DFT results

We ran RPBE-D3//r2SCAN+rVV10 on adsorbed NF<sub>3</sub> on 4H-SiC(0001):OH with every surface Si site bearing one OH (associative (non-dissociative) adsorption at 1.02 nm⁻²) (remark: not checked against measurements; an idealized termination) and found that its adsorption energy E<sub>ads</sub> (negative = exothermic) is -0.11 eV.
When AlMe2(OiPr) adsorbed on fluorinated monoclinic HfO2(-111), with 18.3 F per nm² (associative (non-dissociative) adsorption at 0.76 nm⁻²) is calculated with RPBE-D3//r2SCAN+rVV10 (remark: not checked against measurements; counts from the monomer, though the vapour can be largely dimers; the surface is metastable, as it has a lower form; a bond of the surface opens), the adsorption energy E<sub>ads</sub> (negative = exothermic) is -2.46 eV.
When CH<sub>3</sub> adsorbed on clean Ge(100)-(2×2), primitive cell, buckled dimers (associative (non-dissociative) adsorption at 0.78 nm⁻²) is calculated with HSE06-D3//r2SCAN+rVV10 (remark: the same calculation in r2SCAN+rVV10 missed its lab check), the adsorption energy E<sub>ads</sub> (negative = exothermic) is -2.52 eV.
We ran r2SCAN+rVV10 on Ru(EtCp)2 adsorbed on amorphous Si3N4 with 4.3 NH2 and 4.3 NH per nm² (coverage 0.86 per nm², intact) (remark: not checked against measurements; one small patch, and a learned potential made the glass; the surface is metastable, as it has a lower form) and found that its adsorption energy E<sub>ads</sub> (negative = exothermic) is -0.92 eV.
When N2H4 adsorbed on Ru(0001) precovered with 5.9 NH per nm² (1.02 nm² cell) is calculated with RPBE//rev-vdW-DF2 (remark: the same calculation in rev-vdW-DF2 missed its lab check on clean surfaces), the E<sub>ads</sub> (negative if bound) is -0.30 eV and the change in adsorption energy relative to the clean surface (positive = weaker binding) is 0.48 eV.
When SiH3OCH(CH3)2 adsorbed on Si-terminated C54-TiSi2(111) is calculated with RPBE//rev-vdW-DF2 (remark: the same calculation in rev-vdW-DF2 missed its lab check), the E<sub>ads</sub> (negative if bound) is 0.22 eV and the formation energy (gas-phase reference states: CH<sub>4</sub>, H<sub>2</sub>O, SiH<sub>4</sub>, H<sub>2</sub>) is 2.33 eV.
When Al(CH<sub>3</sub>)BrCl adsorbate on Al<sub>3</sub>Ti(110), Al-terminated is calculated with r2SCAN+rVV10//rev-vdW-DF2 (remark: the same calculation in rev-vdW-DF2 missed its lab check), the E<sub>ads</sub> (negative if bound) is -1.92 eV and the ΔE<sub>f</sub> (vs. Al(s), HBr(g), CH<sub>4</sub>(g), HCl(g), H<sub>2</sub>(g)) is -3.46 eV.
We ran HSE06-D3//r2SCAN+rVV10 on HBr adsorbed on silicon (100)-(2×1) terminated with one H per dimer atom (associative (non-dissociative) adsorption at 0.85 nm⁻²) (remark: not checked against measurements) and found that its adsorption energy E<sub>ads</sub> (negative = exothermic) is -0.26 eV.
We ran r2SCAN+rVV10//rev-vdW-DF2 on the HCN–MoSi<sub>2</sub>(110) adsorption system (tetragonal substrate, molybdenum/silicon surface termination) (remark: the same calculation in rev-vdW-DF2 missed its lab check) and found that its E<sub>ads</sub> (negative if bound) is -2.38 eV and its energy of formation from CH<sub>4</sub>(g), NH<sub>3</sub>(g) and H<sub>2</sub>(g) is 1.20 eV.
We ran r2SCAN+rVV10 on SO<sub>2</sub>/c-TaN(100), clean surface, distorted (associative (non-dissociative) adsorption at 0.65 nm⁻²) (remark: this method missed its lab check; distant slab atoms move, so it may depend on the cell's size; the thin slab distorts; the surface is metastable, as it has a lower form) and found that its adsorption energy E<sub>ads</sub> (negative = exothermic) is -3.87 eV.
When 2,3-dimethyl-1,3-butadiene adsorbed on α-cristobalite SiO2(101) with 4.9 single silanols per nm² (coverage 0.61 per nm², intact) is calculated with RPBE-D3//r2SCAN+rVV10 (remark: the same calculation in r2SCAN+rVV10 missed its lab check), the adsorption energy E<sub>ads</sub> (negative = exothermic) is -0.59 eV.
When SiH<sub>3</sub>Cl adsorbate on a clean TiN(100) substrate (associative (non-dissociative) adsorption at 0.86 nm⁻²) is calculated with r2SCAN+rVV10 (remark: this method missed its lab check; the program warned about an electronic state; at best metastable, as a reacted form is lower in r2SCAN+rVV10), the adsorption energy E<sub>ads</sub> (negative = exothermic) is -0.86 eV.
We ran r2SCAN+rVV10//rev-vdW-DF2 on AlHCl<sub>2</sub> adsorbed on the Al/Ir-terminated IrAl(110) surface (remark: the same calculation in rev-vdW-DF2 missed its lab check; a bond is so stretched that an adsorbate may be little more than its pieces) and found that its E<sub>ads</sub> (negative if bound) is -3.44 eV and its E<sub>f</sub> [reference phases: Al(s), HCl(g), H<sub>2</sub>(g)] is -5.12 eV.
We ran optB88-vdW//rev-vdW-DF2 on MoO2F adsorbed on Mo(110) precovered with 16.9 Si per nm² (1.12 nm² cell) (remark: the same calculation in rev-vdW-DF2 missed its lab check on clean surfaces; the surface itself rearranges; the layer rearranges into a higher form than its reference, and a lower one may exist; an adsorbed state may be short-lived) and found that its E<sub>ads</sub> (negative if bound) is -3.31 eV and its change in adsorption energy relative to the clean surface (positive = weaker binding) is 1.97 eV.
We ran rev-vdW-DF2//r2SCAN+rVV10 on acetylacetone (enol) adsorbed on hydroxylated wurtzite ZnO(0001), with 5.6 bridging OH per nm² (coverage 0.92 per nm², intact) (remark: not checked against measurements; the slab has an unscreened polarization field; at best metastable, as a reacted form is lower in r2SCAN+rVV10; a bond of the surface opens) and found that its adsorption energy E<sub>ads</sub> (negative = exothermic) is -1.17 eV.
We ran HSE06-D3//r2SCAN+rVV10 on SiMe3(NMe2) adsorbed on bare monoclinic WO3(001) (associative (non-dissociative) adsorption at 0.92 nm⁻²) (remark: not checked against measurements) and found that its adsorption energy E<sub>ads</sub> (negative = exothermic) is -1.02 eV.
We ran rev-vdW-DF2//r2SCAN+rVV10 on HCl on AlN(0001) with the top Al atoms 75% OH- and 25% H<sub>2</sub>O-covered (associative (non-dissociative) adsorption at 1.00 nm⁻²) (remark: not checked against measurements; the slab has an unscreened polarization field; the surface is metastable, as it has a lower form; at best metastable, as a reacted form is lower in r2SCAN+rVV10) and found that its adsorption energy E<sub>ads</sub> (negative = exothermic) is -0.19 eV.
When HF adsorbate on a clean InP(110) substrate (associative (non-dissociative) adsorption at 0.68 nm⁻²) is calculated with r2SCAN+rVV10 (remark: this method missed its lab check), the adsorption energy E<sub>ads</sub> (negative = exothermic) is -0.68 eV.
We ran r2SCAN+rVV10 on Hf(OtBu)4 adsorbed on hydroxylated monoclinic ZrO2(-111), with 4.5 bridging OH per nm² (associative (non-dissociative) adsorption at 0.56 nm⁻²) (remark: not checked against measurements; a bond of the surface opens) and found that its adsorption energy E<sub>ads</sub> (negative = exothermic) is -2.84 eV.
When NH<sub>2</sub> on the bare copper (111) surface (associative (non-dissociative) adsorption at 1.14 nm⁻²) is calculated with vdW-DF2 (remark: the same calculation in r2SCAN+rVV10 missed its lab check), the adsorption energy E<sub>ads</sub> (negative = exothermic) is -2.09 eV.
We ran rev-vdW-DF2//r2SCAN+rVV10 on SiMe2(NMe2)2 adsorbed on Si0.5Ge0.5(100)-(2×1), with one H on each dimer atom (associative (non-dissociative) adsorption at 0.82 nm⁻²) (remark: not checked against measurements; one random arrangement of the alloy) and found that its adsorption energy E<sub>ads</sub> (negative = exothermic) is -0.51 eV.
When octafluorocyclobutane adsorbed on a free monolayer of MoS2 (associative (non-dissociative) adsorption at 0.72 nm⁻²) is calculated with RPBE-D3//r2SCAN+rVV10 (remark: not checked against measurements), the adsorption energy E<sub>ads</sub> (negative = exothermic) is -0.23 eV.
We ran RPA@PBEsol//r2SCAN+rVV10 on CF<sub>2</sub> adsorbed at the bare (0001) face of α-Al<sub>2</sub>O<sub>3</sub> (associative (non-dissociative) adsorption at 0.73 nm⁻²) (remark: not checked against measurements; at best metastable, as a reacted form is lower in r2SCAN+rVV10) and found that its adsorption energy E<sub>ads</sub> (negative = exothermic) is -0.93 eV.
We ran optB88-vdW//rev-vdW-DF2 on cyclo[C(CH3)CH2CH2CH2CH] adsorbed on Sc/Si-terminated ScSi(010) (axes c < a < b) (remark: the same calculation in rev-vdW-DF2 missed its lab check; the program warned about an electronic state) and found that its E<sub>ads</sub> (negative if bound) is -0.96 eV and its formation energy with CH<sub>4</sub>(g) and H<sub>2</sub>(g) as reference states is 4.28 eV.